Calculated properties

Au₂Na₅Ag (P4̄m2, no. 115) by DFT (PBEsol) (remark: doubtful: the cell and its end members may not have kept one structure) -> energy of mixing from AuAg3 and AuNa3 in the I4/mmm structure 0.503 meV/atom